We ran r2SCAN with HSE06 band edges + a polaron self-interaction correction on a strontium-on-yttrium substitution in cubic Y₂O₃ in Ia3̄, no. 206 (substitutional 8a site bonded to 6 O, mean bond length at the site 2.28 Å, chemical-potential limit that minimises the formation energy, μ_Sr − μ_Sr(elemental) = -4.89 eV, μ_Y − μ_Y(elemental) = -8.04 eV) (remark: not checked against measurements) and found that its defect formation energy ΔH_D,q (q = 0, E_F = E_V) is 1.71 eV. We ran r2SCAN with HSE06 band edges on ruthenium at an interstitial site in alpha-BeO (dopant-favourable growth limit, μ_Ru − μ_Ru(elemental) = 0 eV) (remark: a lower state may be missing; not checked against measurements) and found that its defect formation energy ΔH_D,q (q = +1, E_F = E_V) is 7.89 eV, its defect formation energy ΔH_D,q (q = 0, E_F = E_V) is 13.79 eV, its defect formation energy ΔH_D,q (q = -1, E_F = E_V) is 20.16 eV and its defect formation energy ΔH_D,q (q = -2, E_F = E_V) is 27.26 eV. We ran r2SCAN with HSE06 band edges on a boron-on-fluorine substitution in rhombohedral YOF (at the chemical-potential limit giving the lowest formation energy, Δμ(B) = -0.64 eV, Δμ(F) = -5.94 eV (elemental references)) (remark: not checked against measurements) and found that its defect formation energy ΔH_D,q (q = -3, E_F = E_V) is 21.42 eV. When a silicon-on-phosphorus substitution in zinc-blende AlP (at the chemical-potential limit giving the lowest formation energy, Δμ(Si) = 0 eV, Δμ(P) = -1.49 eV (elemental references)) is calculated with r2SCAN with HSE06 band edges (remark: not checked against measurements), the defect formation energy ΔH_D,q (q = +1, E_F = E_V) is 1.30 eV, the defect formation energy ΔH_D,q (q = -1, E_F = E_V) is 2.48 eV and the defect formation energy at mid-gap is 1.34 eV. When B on O's site in HfO2 in Pca21 (on the 4a site with 3 Hf + 1 O neighbours at a mean 2.21 Å, with the pure elements as reservoirs) is calculated with DFT-HSE06 (remark: not checked against measurements), the defect formation energy ΔH_D,q (q = +3, E_F = E_V) is -2.53 eV, the defect formation energy ΔH_D,q (q = +2, E_F = E_V) is 1.33 eV, the defect formation energy ΔH_D,q (q = +1, E_F = E_V) is 5.24 eV, the defect formation energy ΔH_D,q (q = 0, E_F = E_V) is 9.35 eV, the defect formation energy ΔH_D,q (q = -1, E_F = E_V) is 13.56 eV and the defect formation energy ΔH_D,q (q = -3, E_F = E_V) is 22.89 eV. We ran r2SCAN with HSE06 band edges on chromium at an interstitial site in normal spinel MgAl₂O₄ (dopant-favourable growth limit, μ_Cr − μ_Cr(elemental) = 0 eV) (remark: a lower state may be missing; the defect may not keep this charge in a larger cell; not checked against measurements) and found that its defect formation energy ΔH_D,q (q = -2, E_F = E_V) is 23.52 eV and its defect formation energy ΔH_D,q (q = -3, E_F = E_V) is 30.83 eV. When an arsenic-on-molybdenum substitution in molybdenite (MoS₂) in P6₃/mmc, no. 194 (at the chemical-potential limit giving the lowest formation energy, Δμ(As) = -0.43 eV, Δμ(Mo) = -2.97 eV (elemental references)) is calculated with r2SCAN+rVV10 with HSE06 band edges (remark: not checked against measurements), the defect formation energy ΔH_D,q (q = 0, E_F = E_V) is 3.18 eV, the defect formation energy ΔH_D,q (q = -1, E_F = E_V) is 3.56 eV, the defect formation energy ΔH_D,q (q = -2, E_F = E_V) is 4.95 eV and the defect formation energy at mid-gap is 2.82 eV. When a niobium-on-aluminum substitution in w-AlN (at the chemical-potential limit giving the lowest formation energy, Δμ(Nb) = -0.49 eV, Δμ(Al) = -1.09 eV (elemental references)) is calculated with r2SCAN with HSE06 band edges (remark: not checked against measurements), the defect formation energy ΔH_D,q (q = +2, E_F = E_V) is -3.10 eV, the defect formation energy ΔH_D,q (q = +1, E_F = E_V) is -0.19 eV, the defect formation energy ΔH_D,q (q = 0, E_F = E_V) is 3.46 eV, the defect formation energy ΔH_D,q (q = -1, E_F = E_V) is 8.66 eV, the defect formation energy ΔH_D,q (q = -2, E_F = E_V) is 14.26 eV and the defect formation energy at mid-gap is 2.50 eV.